When chalcopyrite CuBSe2 is calculated with evGW0@PBEsol, the median photon energy hν for optical transitions is 5.526 eV.

We ran GGA-PBEsol on CoPdNi2 [R-3m] and found that its ΔHf is 0.06 eV/atom.

We ran PET-OMat-S (machine-learned potential) on In2Ni2Co2CdMg [P-4m2] (1 + 1 superlattice) and found that its Hill shear modulus is 42.15 GPa, its VRH Young's modulus is 112.4 GPa, its Voigt-Reuss-Hill Poisson ratio ν_VRH is 0.333, its longitudinal sound velocity vl (polycrystalline) is 4.483 km/s, its transverse wave speed cT in a polycrystalline solid is 2.243 km/s and its Debye temperature derived from elastic moduli is 304.4 K.

We ran r²SCAN on HgCu2SbSe4 [I-42m] and found that its calculated density is 6.251 g/cm³, its mean distance to the closest neighbouring atom is 2.484 angstrom, its length of lattice vector a is 5.893 angstrom, its lattice parameter c is 11.71 angstrom and its mean separation ⟨d⟩ between selenium and its 4 closest neighbors is 2.554 angstrom.

We ran HSE on 2H-AgGaO2 [P63/mmc] and found that its ΔHf is -1.32 eV/atom.

We ran HSE on GdErB3C2 [Amm2] (1 + 1 superlattice) and found that its magnetic moment is 1.47 Bohr magnetons per atom.

When CdZnAs4 [F222] (1 + 1 superlattice) is calculated with OFR2, the ΔHf is -0.11 eV/atom.

When PdNb2 [I4/mcm] is calculated with SevenNet-l3i5 (machine-learned potential), the ΔHf is -0.09 eV/atom.